Calculated properties

| Formula | Method | d(Al_ads–Cu_surf), shortest [angstrom] | Minimum Al(ads)-Al(surf) bond distance [angstrom] | d(Cl_ads–Al_surf), shortest [angstrom] | Adsorbate Al–C bond length [angstrom] | Adsorbate C–H bond length [angstrom] | Adsorbate Al–Cl bond length [angstrom] |
|---|---|---|---|---|---|---|---|
| Al(CH3)Cl adsorbed on Al/Cu-terminated θ-CuAl2(101) | rev-vdW-DF2 | 2.37 | 2.79 | 2.55 | 1.96 | 1.10 | 2.28 |